Calculated properties

A H interstitial next to Au on a lattice site in Si (silicon) (charge -1, spin 1/2, about C1 symmetry, nucleus: Si with 4 Si at 2.36 to 2.37 Å, 7.72 Å from the atom with the most spin) was studied in PBEsol on HSE06 geometries, where its net spin on the atom (in its Voronoi cell) equals 0.032 electrons.